Sn$_3$Pb$_3$S$_2$Se$_4$ (space group C2) (biaxially strained by -1% in the (010) plane) was studied in r2SCAN+SOC (remark: doubtful: the gap is so narrow that the bands may be crossed or inverted), where its theoretical minimum vertical band gap equals 0.035 eV.
Within MACE-MPA-0 (machine-learned potential), Rh3PtGa2 (space group P2/m) (+3% biaxial strain in the (001) plane) is found to have an energy relative to the unstrained structure of 22.88 meV per atom and a mean in-plane stress (negative in compression) of 7.856 GPa.
TaNb$_3$Sn$_2$ (space group Amm2) was studied in GGA-PBEsol, where its V/N equals 18.7 Å^3/atom.
Within r²SCAN, Al$_3$P$_2$Sb (space group I$\bar{4}$m2) (ε_[001] = -1%, uniaxial) is found to have a mean lateral strain ε$_{lat}$ of 0.327 %.
In$_5$AlP$_4$Sb$_2$ (space group P3m1) was studied in GGA-PBEsol, where its enthalpy of formation equals -0.15 eV per atom.
LaIrAs (space group I41md) (-1% biaxial strain in the (100) plane) was studied in PET-MAD-S 1.6 (machine-learned potential), where its energy relative to the unstrained structure equals 2.312 meV per atom and its mean in-plane stress (negative in compression) equals -1.687 GPa.
Within r2SCAN-L, NaIF$_6$ (space group R$\bar{3}$) is found to have a theoretical E$_g$ of 4.25 eV.
ScPS$_2$ (space group Cm) was studied in PET-MAD-S 1.6 (machine-learned potential), where its V/N equals 23.8 Å^3/atom.